Simulation summary

| crystal | case | functional | remark | intrinsic coercive field from the path's steepest slope (forward) [MV/cm] | intrinsic coercive field from the path's steepest slope (backward) [MV/cm] |
|---|---|---|---|---|---|
| wurtzite-structure GaN with an overall cation-site Sc fraction of 25% and the dopants filling adjacent cation layers along c in turn | zero stress, Ga36Sc12N48 supercell, homogeneous polarization switching via the layered hexagonal phase | r2SCAN | the same calculation in r2SCAN+rVV10 missed its lab check; real films switch at far lower fields | 38.2 | 37.8 |
| polar orthorhombic (Pca21) HfO2 with 25% Zr on the cation sites, the dopants filling adjacent cation planes in turn, normal to the b axis | Hf24Zr8O64 cell at zero stress, coherent polarization reversal along the Pbcm pathway, O ions moving across the cation planes | LDA | the same calculation in r2SCAN+rVV10 missed its lab check; real films switch at far lower fields | 17.2 | 17.1 |
| polar orthorhombic (Pca21) HfO2 with Te on 3.12% of the cation sites | stress-free, one SQS (Hf31TeO64), homogeneous switching, polar layers become spacers and spacers become polar | r²SCAN+rVV10 | this method missed its lab check; real films switch at far lower fields | 16.9 | 16.6 |
| wurtzite-type GaN with scandium substituted on 50% of the cation sites | (0001) layer under equibiaxial strain of +1%, one Ga24Sc24N48 special quasi-random cell, domain-wall-free polarity inversion through the h-BN-like layered structure | LDA | the same calculation in r2SCAN+rVV10 missed its lab check; real films switch at far lower fields | 11.1 | 11.0 |
| polar orthorhombic (Pca2_1) ZrO2, La on 6.25% of cation sites, compensating O vacancies on 1.56% of O sites, uncompensated O vacancies on 1.56% of O sites | stress-free, one SQS (Zr30La2O62), homogeneous switching, polar layers become spacers and spacers become polar | LDA | the same calculation in r2SCAN+rVV10 missed its lab check; real films switch at far lower fields | 7.0 | 2.7 |
| polar orthorhombic (Pca21) Hf0.5Zr0.5O2 with Si on 6.25% of the cation sites | (001)-oriented film at -3% epitaxial strain, biaxial, one Hf15Zr15Si2O64 special quasirandom structure, uniform switching through the Pbcm phase, oxygen ions passing through the cation planes | r²SCAN+rVV10 | this method missed its lab check; real films switch at far lower fields | 25.5 | 19.7 |
| polar orthorhombic (Pca21) HfO2 with Zr on 50% of the cation sites | zero pressure, single Hf16Zr16O64 SQS realization, uniform (no nucleation or domain walls) switching through the tetragonal phase | r²SCAN+rVV10 | this method missed its lab check; real films switch at far lower fields | 15.0 | 15.1 |
| Ba-substituted polar orthorhombic HfO2 with Ba on 3.12% of cation sites and 1.56% of the O sites vacant to compensate it | biaxially strained (-2%) (001) film, single Hf31BaO63 SQS, coherent polarization reversal through the tetragonal structure | LDA | the same calculation in r2SCAN+rVV10 missed its lab check; the tetragonal structure is distorted; real films switch at far lower fields | 23.0 | 10.3 |
| Hf0.5Zr0.5O2 (polar orthorhombic, No. 29) doped with In and Ta on 6.25% and 6.25% of the cation sites respectively | zero pressure, single Hf14Zr14In2Ta2O64 SQS realization, uniform (no nucleation or domain walls) switching through the tetragonal phase | PBEsol | the same calculation in r2SCAN+rVV10 missed its lab check; real films switch at far lower fields | 13.8 | 14.6 |
| Ca-substituted polar orthorhombic HfO2 with Ca on 3.12% of cation sites and 1.56% of the O sites vacant to compensate it | (111)-oriented film at -2% epitaxial strain, biaxial, one Hf31CaO63 special quasirandom structure, uniform switching through the Pbcm phase, oxygen ions passing through the cation planes | r²SCAN+rVV10 | this method missed its lab check; real films switch at far lower fields | 17.9 | 20.6 |
| Al,Sc-codoped polar orthorhombic (Pca2_1) Hf0.5Zr0.5O2 with Al on 6.25% and Sc on 6.25% of the cation sites and compensating vacancies on 3.12% of the O sites | zero pressure, single Hf14Zr14Al2Sc2O62 SQS realization, uniform (no nucleation or domain walls) switching through the tetragonal phase | PBEsol | the same calculation in r2SCAN+rVV10 missed its lab check; a more distorted form of the stress-free polar phase is lower; probably an upper bound; real films switch at far lower fields | 14.0 | 9.7 |
| ZrO2 (polar orthorhombic, No. 29) doped with Y and Nb on 6.25% and 6.25% of the cation sites respectively | (001) film with εxx = εyy = -2% in the film plane, one Zr28Y2Nb2O64 SQS supercell, homogeneous reversal, former spacer layers carrying the polarization afterwards and former polar layers acting as spacers | r2SCAN | the same calculation in r2SCAN+rVV10 missed its lab check; real films switch at far lower fields | 9.0 | 9.9 |
| zinc- and silicon-codoped wurtzite AlN, with 8.33% and 8.33% of cation sites occupied, respectively | (0001) layer under equibiaxial strain of +1%, one Al40Zn4Si4N48 special quasi-random cell, domain-wall-free polarity inversion through the h-BN-like layered structure | PBEsol | the same calculation in r2SCAN+rVV10 missed its lab check; real films switch at far lower fields | 31.7 | 32.3 |
| polar orthorhombic (Pca21) HfO2 with Si on 3.12% of the cation sites | stress-free, one SQS (Hf31SiO64), homogeneous switching, polar layers become spacers and spacers become polar | r²SCAN+rVV10 | this method missed its lab check; another path to the same state is lower; real films switch at far lower fields | 13.4 | 13.4 |
| wurtzite GaN with As on 8.33% of the anion sites | stress-free, Ga48N44As4 cell, uniform polarization reversal through the layered hexagonal structure | r²SCAN+rVV10 | this method missed its lab check; real films switch at far lower fields | 39.4 | 39.4 |
| wurtzite-type Ga0.75Sc0.25N with boron substituted on 2.08% of the cation sites | no applied stress, one quasirandom Ga35Sc12BN48 supercell, single-domain homogeneous reversal by way of the h-BN-type structure | r2SCAN | the same calculation in r2SCAN+rVV10 missed its lab check; real films switch at far lower fields | 25.1 | 24.9 |
| Ga-substituted polar orthorhombic Hf0.5Zr0.5O2 with Ga on 6.25% of cation sites and 1.56% of the O sites vacant to compensate it | (111)-oriented film at -1% epitaxial strain, biaxial, one Hf15Zr15Ga2O63 special quasirandom structure, uniform switching through the Pbcm phase, oxygen ions passing through the cation planes | r²SCAN+rVV10 | this method missed its lab check; real films switch at far lower fields | 15.8 | 14.4 |
| La-substituted polar orthorhombic HfO2 with La on 6.25% of cation sites and 1.56% of the O sites vacant to compensate it | zero pressure, single Hf30La2O63 SQS realization, uniform (no nucleation or domain walls) switching through the tetragonal phase | LDA | the same calculation in r2SCAN+rVV10 missed its lab check; the tetragonal structure is distorted; real films switch at far lower fields | 20.5 | 12.7 |
| wurtzite-type Al0.67Sc0.33N containing Ge at 6.25% of cation sites and charge-balancing cation vacancies at 2.08% of cation sites | no applied stress, one quasirandom Al28Sc16Ge3N48 supercell, single-domain homogeneous reversal by way of the h-BN-type structure | PBEsol | the same calculation in r2SCAN+rVV10 missed its lab check; real films switch at far lower fields | 11.0 | 11.8 |
| polar orthorhombic (Pca21) ZrO2 with La on 3.12% of the cation sites, Ga on 3.12% of the cation sites and compensating vacancies on 1.56% of the O sites | stress-free, one quasi-random Zr30LaGaO63 cell, uniform polarization reversal with the polar and spacer layers swapping roles | r2SCAN | the same calculation in r2SCAN+rVV10 missed its lab check; real films switch at far lower fields | 8.3 | 6.1 |
| wurtzite-type AlN with lutetium substituted on 8.33% of the cation sites | (0001) layer under equibiaxial strain of +2%, one Al44Lu4N48 special quasi-random cell, domain-wall-free polarity inversion through the h-BN-like layered structure | r2SCAN | the same calculation in r2SCAN+rVV10 missed its lab check; real films switch at far lower fields | 27.4 | 27.4 |
| polar o-phase HfO2 with Zr replacing 50% of the cations plane by plane, in adjacent cation planes normal to its a axis | Hf16Zr16O64 cell at zero stress, coherent polarization reversal along the Pbcm pathway, O ions moving across the cation planes | LDA | the same calculation in r2SCAN+rVV10 missed its lab check; real films switch at far lower fields | 16.2 | 16.2 |
| polar orthorhombic (Pca21) Hf0.5Zr0.5O2 with La on 6.25% of the cation sites and F on 3.12% of the anion sites | stress-free, one quasi-random Hf15Zr15La2O62F2 cell, uniform polarization reversal with oxygen crossing the cation planes, through Pbcm | LDA | the same calculation in r2SCAN+rVV10 missed its lab check; real films switch at far lower fields | 17.1 | 16.3 |
| ZrO2 (polar orthorhombic, No. 29) doped with Sc and Ta on 12.5% and 12.5% of the cation sites respectively | zero pressure, single Zr24Sc4Ta4O64 SQS realization, uniform (no nucleation or domain walls) switching through the tetragonal phase | r2SCAN | the same calculation in r2SCAN+rVV10 missed its lab check; real films switch at far lower fields | 10.9 | 10.7 |